Calculations on ThTc$_{2}$Si$_{2}$ [I4/mmm, tetragonal] with r2SCAN meta-GGA yield a net magnetic moment of 0.00 μB per atom.

With r2SCAN meta-GGA, we obtain for Ba2SrMoO6 [P21/c] a net magnetic moment of 0.00 μB per atom.

With r2SCAN meta-GGA, we obtain for Y$_{2}$ScTe$_{4}$ [C2/m, monoclinic] a net magnetic moment of 0.00 μB per atom.

With r²SCAN+rVV10, we obtain for Ba$_{3}$NbAs$_{3}$O [Pnma, orthorhombic] a net magnetic moment of 0.00 μB per atom.

With r2SCAN meta-GGA, we obtain for Pt$_{4}$Au$_{5}$ [I4/mmm, tetragonal] a net magnetic moment of 0.00 μB per atom.

With r²SCAN+U, we obtain for Ni2GeO4 [Pnma] a net magnetic moment of 0.00 μB per atom.

Calculations on AuBr$_{2}$ [C2/m, monoclinic] with r²SCAN+rVV10 yield a net magnetic moment of 0.00 μB per atom.

Calculations on La$_{2}$NiN$_{3}$ [Immm, orthorhombic] with r2SCAN meta-GGA yield a net magnetic moment of 0.17 μB per atom.

With r2SCAN meta-GGA, we obtain for YB$_{2}$C$_{2}$ [P4/mbm, tetragonal] a net magnetic moment of 0.00 μB per atom.

With HSE06 hybrid DFT, we obtain for GeSi2S6 [C2/c] a net magnetic moment of 0.00 μB per atom.

Calculations on AlSiSe$_{3}$ [R$\bar{3}$, rhombohedral] with r2SCAN meta-GGA yield a net magnetic moment of 0.00 μB per atom.

With r2SCAN meta-GGA, we obtain for Tb3Au3Ga8 [Immm] (remark: 4f moments left out) a net magnetic moment of 0.00 μB per atom.

With r2SCAN meta-GGA, we obtain for RbLaO2 [R-3m] a net magnetic moment of 0.00 μB per atom.

With r²SCAN+rVV10, we obtain for Dy$_{2}$GeBr$_{2}$ [P$\bar{3}$m1, trigonal] (remark: 4f moments left out) a net magnetic moment of 0.00 μB per atom.

With r2SCAN meta-GGA, we obtain for Sr$_{3}$Ga$_{2}$O$_{6}$ [I4/mmm, tetragonal] a net magnetic moment of 0.00 μB per atom.

Calculations on TiTaNi$_{6}$ [P$\bar{6}$m2, hexagonal] with r2SCAN meta-GGA yield a net magnetic moment of 0.00 μB per atom.

With r²SCANh, we obtain for SrCdB$_{2}$O$_{5}$ [C2/c, monoclinic] a net magnetic moment of 0.00 μB per atom.

With HSE06 hybrid DFT, we obtain for ScInTe$_{3}$ [Cmc2$_{1}$, orthorhombic] a net magnetic moment of 0.00 μB per atom.

Calculations on Ac$_{4}$As$_{3}$S [Cmmm, orthorhombic] with r2SCAN meta-GGA yield a net magnetic moment of 0.00 μB per atom.

Calculations on ZrTi3N [Cmcm] with r2SCAN meta-GGA (remark: the magnetic order is undecided) yield a net magnetic moment of 0.02 μB per atom.

Calculations on orthorhombic zinc monoarsenide with r²SCAN+rVV10 yield a net magnetic moment of 0.00 μB per atom.

With r²SCAN+rVV10, we obtain for LiLa2Te3 [Immm] a net magnetic moment of 0.00 μB per atom.

With r²SCAN0, we obtain for tetragonal barium dioxide a net magnetic moment of 0.00 μB per atom.

With r2SCAN meta-GGA, we obtain for Zr$_{5}$Zn$_{4}$ [P6$_{3}$/mcm, hexagonal] a net magnetic moment of 0.00 μB per atom.